| Formula | Symmetry | Theory | Formation energy [eV/atom] |
|---|---|---|---|
| ZnAuF3 (zinc gold fluoride) | P-1, triclinic | r²SCAN | -1.82 |
| intermetallic WGa9 | C2/m, monoclinic | r²SCAN | 0.04 |
| NiMnS2 | Pmma | r2SCAN+rVV10 | -0.78 |
| intermetallic SrZnSn5 | Cmc2_1, orthorhombic | r²SCAN | -0.19 |